Calculated properties

| Compound | Symmetry | Case | Theory | Remark | Result |
|---|---|---|---|---|---|
| Zr₅C₃As₂ | R3̄m | - | DFT (PBEsol) | - | bulk modulus B_0 183 GPa |
| ZrV₃O₉ | P1̄ | - | r2SCAN+U | - | volume per atom 14.5 Å³ per atom |
| La₄Ga₆O₁₅ | Ima2 | point defect V_O×, O-rich limit | HSE06 hybrid DFT | - | formation enthalpy 4.74 eV |
| Cu2HgSnSe3S | Cm | - | the study of doping limits (r2SCAN, against HSE06's band edges) | - | n-type doping limit (E_CBM − E_F) -0.19 eV; p-type pinning level E_pin − E_VBM 0.13 eV |
| Ag₄In₄(TeO₄)(SeO₄)₇ | Cm | (110) face | r2SCAN meta-GGA | perhaps lowered by a distortion | γ_surf 0.51 J m⁻² |
| CuPtAsS₂ | Cmc2₁ | (130) face | the study of adsorption in HSE06 (starting from r2SCAN's structures) | - | E_ads(S) from HSE06 -0.08 eV |
| Dy₂Rh₂In | Immm | - | r2SCAN meta-GGA | - | formation energy -0.88 eV atom⁻¹ |
| Hg₂OI | C2/c | - | DD-r2SCANH with spin-orbit coupling | - | calculated bandgap 1.80 eV |